{"compound": "ferroelectric orthorhombic hafnium dioxide", "system": "Ta_Hf center, net spin 1 μB at charge 0 and 2 μB at charge -1", "method": "HISS", "remark": "such values missed their lab check", "relaxation energy (charge 0, from the geometry of charge -1) [eV]": 0.97, "Huang Rhys factor (charge 0, from the geometry of charge -1)": 16, "effective phonon energy (charge 0, along the 0/-1 configuration coordinate) [meV]": 53, "relaxation energy (charge -1, from the geometry of charge 0) [eV]": 0.92, "Huang Rhys factor (charge -1, from the geometry of charge 0)": 16, "effective phonon energy (charge -1, along the 0/-1 configuration coordinate) [meV]": 51}
{"compound": "β-Si3N4", "space_group": "P63/m", "system": "Nb on Si's site, net spin 2 μB at charge -1 and 1 μB at charge -2", "method": "DFT (r2SCAN)", "remark": "such values missed their lab check", "relaxation energy (charge -1, from the geometry of charge -2) [eV]": 1.22, "Huang Rhys factor (charge -1, from the geometry of charge -2)": 25, "effective phonon energy (charge -1, along the -1/-2 configuration coordinate) [meV]": 44, "relaxation energy (charge -2, from the geometry of charge -1) [eV]": 0.85, "Huang Rhys factor (charge -2, from the geometry of charge -1)": 19, "effective phonon energy (charge -2, along the -1/-2 configuration coordinate) [meV]": 37}